CaP2SO9 (space group P21) | PBEsol | relaxed Ce³⁺ 5d level energy 4.06 eV